Simulation summary

Au$_{3}$HgNb$_{2}$V$_{10}$(211) surface [Pmmm, #47] was studied in DFT-PBEsol, where its surface energy equals 2.42 J/m2.
BiIrKMgO$_{6}$(10$\bar{1}$7) surface [R3, #146] was studied in DFT-r2SCAN (remark: may be polar), where its surface energy equals 0.93 J/m2.
Co$_{15}$Cr$_{2}$Sm$_{2}$(10$\bar{1}$1) surface [R$\bar{3}$m, #166] was studied in DFT-r2SCAN, where its surface energy equals 1.71 J/m2.
Within DFT-r2SCAN, BiO$_{6}$Rh$_{2}$(100) surface [Pnnm, #58] is found to have a surface energy of 1.18 J/m2.
Cs$_{4}$N$_{6}$Pt(211) surface [I$\bar{4}$2d, #122] was studied in r²SCAN+rVV10, where its surface energy equals 0.27 J/m2.
The (20-3) surface of V8GaC4 [C2/m] was studied in DFT-r2SCAN, where its surface energy equals 2.42 J/m2.
BiNaO$_{4}$Sr(110) surface [P4$_{1}$22, #91] was studied in DFT-r2SCAN, where its surface energy equals 0.69 J/m2.
Within r²SCAN+rVV10, the (10-14) surface of LaNdMn2As2Te2 [P3m1] (remark: may be polar) is found to have a surface energy of 0.61 J/m2.
The (112) surface of CuAl2PN4 [I-42m] was studied in DFT-r2SCAN (remark: may be polar), where its surface energy equals 2.58 J/m2.
Within DFT-r2SCAN, CoFe$_{8}$Rh$_{6}$Ru(211) surface [Pm$\bar{3}$m, #221] is found to have a surface energy of 2.46 J/m2.
Within DFT-r2SCAN, the (110) surface of SrBeI4 [I41/a] is found to have a surface energy of 0.12 J/m2.
Within DFT-PBEsol, CCoY(113) surface [P4$_{2}$/mmc, #131] is found to have a surface energy of 2.02 J/m2.
The (111) surface of Al2Ge2O7 [C2/c] was studied in DFT-r2SCAN, where its surface energy equals 1.45 J/m2.
Co$_{2}$CuSe$_{2}$(100) surface [P$\bar{4}$m2, #115] was studied in DFT-r2SCAN, where its surface energy equals 0.21 J/m2.
Within DFT-r2SCAN, CoSi$_{2}$Y(131) surface [Cmcm, #63] (no spin) is found to have a surface energy of 1.51 J/m2.
Within DFT-r2SCAN, the (110) surface of FePd2Ga7 [I4/mmm] is found to have a surface energy of 0.98 J/m2.